Simulation summary

1. hexagonal Cd2Th (space group P6/mmm): DFT-PBEsol computed E_g 0.00 eV
2. monoclinic In2Si2O7 (indium disilicate) (space group C2/m), (110) surface, film 10.4 angstroms in thickness: PBE+D3(BJ) E_vac − E_VBM 7.40 eV
3. orthorhombic VTiGe2Si2 (space group F222): DFT-PBE ΔE_f -0.37 eV per atom
4. orthorhombic WCoP(010) (space group Pnma), film 7.5 angstroms in thickness: DFT (r2SCAN) (remark: doubtful: it includes the strain energy of another functional's geometry) E_surf 2.65 J/m^2